Calculated properties

Task: estimate the r²SCAN+U result for tetragonal Cs2MnVF6 (space group P4/mmm).
Answer: volume 16.0 Å^3/atom

Q: What does GGA-PBE give for orthorhombic CaPdIn2 (space group Cmcm)?
A: The volume is 23.4 Å^3/atom.